{"compound": "B11 TiAu", "space_group": "P4/nmm", "method": "WC", "density of states within about 0.4 eV of the Fermi energy [states/eV per atom]": 0.610}